Computed values

r2SCAN run on SrCaAu10 (Pmmm) finished: plasma frequency ωp = 5.91 eV, root-mean-square Fermi velocity = 9.81 ×10⁵ m/s, ρλ = 14.4 ×10⁻¹⁶ Ω m², minimum unscreened plasma frequency = 4.76 eV, maximum Drude plasma frequency = 7.63 eV, ρ0λ along the best axis = 9.22 ×10⁻¹⁶ Ω m²
r2SCAN run on NpOs2 (Fd-3m) finished: plasma frequency ωp = 3.15 eV, root-mean-square Fermi velocity = 2.49 ×10⁵ m/s, ρλ = 13.4 ×10⁻¹⁶ Ω m², degree of transport spin polarisation = 22 %
r2SCAN run on orthorhombic IrTi3O (Cmcm) finished: plasma frequency ωp = 3.22 eV, root-mean-square Fermi velocity = 2.83 ×10⁵ m/s, ρλ = 14.4 ×10⁻¹⁶ Ω m², minimum unscreened plasma frequency = 2.82 eV, maximum Drude plasma frequency = 3.59 eV, ρ0λ along the best axis = 12.4 ×10⁻¹⁶ Ω m²
r2SCAN run on rhombohedral Co8NbY3 (R3m) finished: plasma frequency ωp = 2.54 eV, root-mean-square Fermi velocity = 2.07 ×10⁵ m/s, ρλ = 18.0 ×10⁻¹⁶ Ω m², minimum unscreened plasma frequency = 2.23 eV, maximum Drude plasma frequency = 2.68 eV, ρ0λ along the best axis = 16.5 ×10⁻¹⁶ Ω m²
r2SCAN run on tetragonal Sn12GaCa3 (P4/mmm) finished: plasma frequency ωp = 4.80 eV, root-mean-square Fermi velocity = 7.68 ×10⁵ m/s, ρλ = 18.3 ×10⁻¹⁶ Ω m², minimum unscreened plasma frequency = 4.52 eV, maximum Drude plasma frequency = 4.93 eV, ρ0λ along the best axis = 16.7 ×10⁻¹⁶ Ω m²
r2SCAN run on cubic GaAgY2 (Fm-3m) finished: plasma frequency ωp = 3.16 eV, root-mean-square Fermi velocity = 3.91 ×10⁵ m/s, ρλ = 20.3 ×10⁻¹⁶ Ω m²
r2SCAN run on rhombohedral Pd8MgCa3 (R3m) finished: plasma frequency ωp = 3.78 eV, root-mean-square Fermi velocity = 4.13 ×10⁵ m/s, ρλ = 15.1 ×10⁻¹⁶ Ω m², minimum unscreened plasma frequency = 3.74 eV, maximum Drude plasma frequency = 3.80 eV, ρ0λ along the best axis = 14.9 ×10⁻¹⁶ Ω m²
r2SCAN run on rhombohedral AmLaO4 (R-3m) finished: plasma frequency ωp = 1.53 eV, root-mean-square Fermi velocity = 1.84 ×10⁵ m/s, ρλ = 45.3 ×10⁻¹⁶ Ω m², minimum unscreened plasma frequency = 0.32 eV, maximum Drude plasma frequency = 1.86 eV, ρ0λ along the best axis = 30.7 ×10⁻¹⁶ Ω m²